{"compound": "tetragonal barium lead strontium oxide Ba2PbSrO4", "space_group": "No. 123", "method": "DFT (LDA)", "ΔEf [eV atom⁻¹]": -2.70}
{"compound": "Ba4PoTe3", "space_group": "Pm-3m", "system": "+2.4% biaxial strain in the (001) plane", "method": "PET-MAD-S 1.6 (machine-learned potential)", "E_strained − E_unstrained [meV per atom]": 11.36, "half-trace of the in-plane stress tensor (compression negative) [GPa]": 1.605}
{"compound": "tetragonal strontium zirconium titanium nitride Sr2ZrTiN4", "space_group": "No. 99", "system": "in the unit cell of Ba2ZrTiN4", "method": "DFT (r2SCAN)", "average nearest-neighbor distance [Å]": 2.182, "average first-shell bond length around the Sr site [Å]": 3.102}
{"compound": "monoclinic barium strontium calcium selenide BaSr2CaSe4", "space_group": "No. 10", "system": "-1% axial strain in the [100] direction", "method": "DFT-PBEsol", "calculated band gap [eV]": 1.87}
{"compound": "RbAgSe", "space_group": "P63/mmc", "method": "SCAN", "cell volume per atom [A^3/atom]": 29.5}
{"compound": "tetragonal Ba-Sr-Pd compound Ba2Sr2Pd", "space_group": "No. 123", "method": "PET-OMat-S (machine-learned potential)", "ΔEf [eV atom⁻¹]": -0.27}
{"compound": "hexagonal La-Ir-Zn compound LaIrZn", "space_group": "No. 187", "method": "TM", "mean density of states in a window of roughly ±0.2 eV centred on EF [states/eV per atom]": 0.482, "mean Fermi velocity ⟨vF⟩ [10⁵ m/s]": 4.192}
{"compound": "rhombohedral lead scandium niobium oxide Pb2ScNbO6", "space_group": "No. 148", "method": "SevenNet-l3i5 (machine-learned potential)", "cell volume per atom [A^3/atom]": 13.8}
{"compound": "tetragonal Li2Be2PBi", "space_group": "No. 99", "method": "hybrid DFT (HSE06)", "calculated band gap [eV]": 0.90}
{"compound": "tetragonal B2NP", "space_group": "No. 115", "system": "(110) biaxial strain, ε∥ = +3%, ε⊥ = 0", "method": "evGW0@r2SCAN", "calculated band gap [eV]": 2.12}
{"compound": "monoclinic Pb5S2Te3", "space_group": "No. 12", "method": "PET-OMat-S (machine-learned potential)", "K0 [GPa]": 40}
{"compound": "cubic Pt-Mn compound PtMn", "space_group": "No. 221", "method": "hybrid DFT (HSE06)", "remark": "not the ground state", "total magnetic moment per atom [Bohr magnetons per atom]": 2.37}